Computed values

When Y4AlSiO8N in P21/c is calculated with r2SCAN, the number of electrons in occupied 2p states per O atom is 5.0, the centroid of the occupied O 2p PDOS (E_VBM = 0) is -2.57 eV, the number of electrons in occupied 2p states per N atom is 4.5 and the centroid of the occupied N 2p PDOS (E_VBM = 0) is -1.50 eV.

We ran r2SCAN+rVV10 on monoclinic Ce1 O6 Rb2 Sb2 in C2/m, No. 12 and found that its number of electrons in occupied 4p states per Rb atom is 6.0, its centroid of the occupied Rb 4p PDOS (E_VBM = 0) is -9.24 eV, its number of electrons in occupied 5d states per Ce atom is 1.5, its centroid of the occupied Ce 5d PDOS (E_VBM = 0) is -2.65 eV, its number of electrons in occupied 4f states per Ce atom is 0.9 and its centroid of the occupied Ce 4f PDOS (E_VBM = 0) is -1.46 eV.

We ran r2SCAN on Sr2Pd4Ga3Al in P-4m2 and found that its number of electrons in occupied 4d states per Pd atom is 9.4, its E_F-referenced center of mass of the occupied Pd 4d partial DOS is -3.44 eV, its number of electrons in occupied 4s states per Ga atom is 1.3, its E_F-referenced center of mass of the occupied Ga 4s partial DOS is -6.52 eV, its number of electrons in occupied 4p states per Ga atom is 2.3 and its E_F-referenced center of mass of the occupied Ga 4p partial DOS is -2.70 eV.

We ran r2SCAN on monoclinic intermetallic V6Cr3Mn in P2_1/m, No. 11 and found that its number of electrons in occupied 3d states per V atom is 4.0, its E_F-referenced center of mass of the occupied V 3d partial DOS is -1.55 eV, its number of electrons in occupied 3d states per Cr atom is 5.2, its E_F-referenced center of mass of the occupied Cr 3d partial DOS is -1.64 eV, its number of electrons in occupied 3d states per Mn atom is 5.9 and its E_F-referenced center of mass of the occupied Mn 3d partial DOS is -2.12 eV.

When rhombohedral Ac1 B4 Mo3 O12 in R32, No. 155 is calculated with r2SCAN+U, the number of electrons in occupied 6d states per Ac atom is 1.0, the centroid of the occupied Ac 6d PDOS (E_VBM = 0) is -4.24 eV, the number of electrons in occupied 5f states per Ac atom is 0.4, the centroid of the occupied Ac 5f PDOS (E_VBM = 0) is -3.85 eV, the number of electrons in occupied 4d states per Mo atom is 4.0 and the centroid of the occupied Mo 4d PDOS (E_VBM = 0) is -2.40 eV.

When tetragonal intermetallic CaMg3Au4 in P4/mmm, No. 123 is calculated with r2SCAN, the number of electrons in occupied 5d states per Au atom is 9.8 and the E_F-referenced center of mass of the occupied Au 5d partial DOS is -4.89 eV.

When La3Rh3Zn in Cmcm is calculated with r2SCAN, the number of electrons in occupied 5d states per La atom is 2.2, the E_F-referenced center of mass of the occupied La 5d partial DOS is -2.16 eV, the number of electrons in occupied 4f states per La atom is 0.2, the E_F-referenced center of mass of the occupied La 4f partial DOS is -1.92 eV, the number of electrons in occupied 4d states per Rh atom is 8.4 and the E_F-referenced center of mass of the occupied Rh 4d partial DOS is -2.28 eV.

We ran r2SCAN on orthorhombic La2 O7 Sb1 Y1 in Imma, No. 74 and found that its number of electrons in occupied 5s states per Sb atom is 0.7, its centroid of the occupied Sb 5s PDOS (E_VBM = 0) is -7.65 eV, its number of electrons in occupied 5p states per Sb atom is 1.1, its centroid of the occupied Sb 5p PDOS (E_VBM = 0) is -4.28 eV, its number of electrons in occupied 2p states per O atom is 4.9 and its centroid of the occupied O 2p PDOS (E_VBM = 0) is -1.85 eV.

We ran r2SCAN+rVV10 on triclinic At1 Br1 Se1 in P1, No. 1 and found that its number of electrons in occupied 4p states per Se atom is 3.9, its centroid of the occupied Se 4p PDOS (E_VBM = 0) is -3.64 eV, its number of electrons in occupied 6p states per At atom is 4.8, its centroid of the occupied At 6p PDOS (E_VBM = 0) is -1.93 eV, its number of electrons in occupied 4p states per Br atom is 5.3 and its centroid of the occupied Br 4p PDOS (E_VBM = 0) is -2.64 eV.

When BaCdP in C2/m is calculated with r2SCAN+rVV10, the number of electrons in occupied 5p states per Ba atom is 6.0, the centroid of the occupied Ba 5p PDOS (E_VBM = 0) is -13.62 eV, the number of electrons in occupied 4d states per Cd atom is 10, the centroid of the occupied Cd 4d PDOS (E_VBM = 0) is -8.77 eV, the number of electrons in occupied 3p states per P atom is 4.8 and the centroid of the occupied P 3p PDOS (E_VBM = 0) is -2.01 eV.

We ran r2SCAN on cubic Ba4 Cl1 O18 Os6 in I23, No. 197 and found that its number of electrons in occupied 5p states per Ba atom is 5.9, its E_F-referenced center of mass of the occupied Ba 5p partial DOS is -12.07 eV, its number of electrons in occupied 5d states per Os atom is 5.4, its E_F-referenced center of mass of the occupied Os 5d partial DOS is -4.93 eV, its number of electrons in occupied 2p states per O atom is 4.9 and its E_F-referenced center of mass of the occupied O 2p partial DOS is -4.71 eV.

We ran r2SCAN+rVV10 on Rb2KCdBr5 in I4/mcm and found that its number of electrons in occupied 4p states per Br atom is 5.7 and its centroid of the occupied Br 4p PDOS (E_VBM = 0) is -1.45 eV.

We ran r2SCAN on Ag6TeSe2 in C2/c and found that its number of electrons in occupied 4p states per Se atom is 4.9 and its E_F-referenced center of mass of the occupied Se 4p partial DOS is -3.24 eV.

When tetragonal intermetallic La2MgIr3Sn4 in P-4m2, No. 115 is calculated with r2SCAN, the number of electrons in occupied 5d states per La atom is 2.1, the E_F-referenced center of mass of the occupied La 5d partial DOS is -2.26 eV, the number of electrons in occupied 4f states per La atom is 0.2, the E_F-referenced center of mass of the occupied La 4f partial DOS is -1.63 eV, the number of electrons in occupied 5d states per Ir atom is 8.2 and the E_F-referenced center of mass of the occupied Ir 5d partial DOS is -2.38 eV.

We ran r2SCAN+U on monoclinic Mn1 O6 Sb1 Zn2 in P2_1/m, No. 11 and found that its number of electrons in occupied 3d states per Zn atom is 9.9, its centroid of the occupied Zn 3d PDOS (E_VBM = 0) is -5.30 eV, its number of electrons in occupied 3d states per Mn atom is 4.9, its centroid of the occupied Mn 3d PDOS (E_VBM = 0) is -3.72 eV, its number of electrons in occupied 5s states per Sb atom is 0.7 and its centroid of the occupied Sb 5s PDOS (E_VBM = 0) is -9.13 eV.

When Y3Sc2 in R-3m is calculated with r2SCAN, the number of electrons in occupied 4d states per Y atom is 2.2, the E_F-referenced center of mass of the occupied Y 4d partial DOS is -1.02 eV, the number of electrons in occupied 3d states per Sc atom is 1.7 and the E_F-referenced center of mass of the occupied Sc 3d partial DOS is -0.83 eV.